| Crystal | System | Theory | Remark | Result |
|---|---|---|---|---|
| α-cristobalite SiO2(101) surface with 4.9 single silanol groups/nm² | reaction O-WF5* + AcOH → O-WF4(OAc)* + HF (co-reactant's ligand exchange; following O-H* + WF6 → O-WF5* + HF; the grafted W is bonded to one O of the surface), 1.63 nm² surface cell | HSE06-D3(BJ)//r²SCAN+rVV10 | r2SCAN+rVV10 missed its lab check on barriers; a lower path may exist | intrinsic activation energy (adsorbed state to transition state) 1.17 eV; energy of the transition state with respect to the infinitely separated reactants 0.21 eV; reverse activation energy relative to the adsorbed products 0.53 eV; overall barrier height including desorption, max(Ej − Ei) over all states i and later states j 1.17 eV |
| hydroxylated α-Al2O3(0001) (15.3 bridging OH nm⁻²) | reaction O-ZnEt* + H2O → O-Zn(OH)* + C2H6 (co-reactant's ligand exchange; following O-H* + ZnEt2 → O-ZnEt* + C2H6; the grafted Zn is bonded to one O and two OH of the surface), 1.37 nm² surface cell | rev-vdW-DF2//r²SCAN+rVV10 | r2SCAN+rVV10 missed its lab check on barriers; the reference surface relaxed to a lower form | intrinsic activation energy (adsorbed state to transition state) 1.42 eV; energy of the transition state with respect to the infinitely separated reactants 0.79 eV; reverse activation energy relative to the adsorbed products 1.56 eV |
| uncovered Ge(100)-p(2×2) with buckled surface dimers | reaction WF5* → WF4* + F* (further dissociation; following WF6 → WF5* + F*; the grafted W is bonded to one Ge of the surface), surface cell area 1.28 nm² | rev-vdW-DF2//r²SCAN+rVV10 | not checked against measurements | activation barrier 0.53 eV; activation energy of the reverse reaction 0.40 eV |
| Si(111):H (1 H per top Si) | etch step (*Si)GeBr3 + HBr(g) → *SiH + GeBr4(g) (HBr breaking the last Ge-Si back bond), 1.15 nm² supercell | r²SCAN+rVV10 | this method missed its lab check on barriers | barrier height ΔE‡ above the adsorbed pre-reaction complex 2.10 eV; ETS (relative to separated reactants) 1.86 eV; reverse activation energy relative to the adsorbed products 2.15 eV; maximum energy increase from any state to any later state along the reaction path, counting desorption 2.10 eV |
| β-Si3N4(0001) surface with 6.0 NH2/nm² and 6.0 NH/nm² | reaction Ga-N-H* + TiCl4 → Ga-N-TiCl3* + HCl (next cycle's ligand exchange; following N-H* + GaMe3 → N-GaMe2* + CH4 and then N-GaMe2* + NH3 → N-GaMe(NH2)* + CH4 and then N-GaMe(NH2)* + NH3 → N-Ga(NH2)2* + CH4; the grafted Ga is bonded to one N and one NH2 of the surface), 1.50 nm² surface cell | r²SCAN+rVV10 | this method missed its lab check on barriers; a higher saddle may lie on the way | intrinsic activation energy (adsorbed state to transition state) 0.96 eV; energy of the transition state with respect to the infinitely separated reactants -1.12 eV; reverse activation energy relative to the adsorbed products 0.12 eV |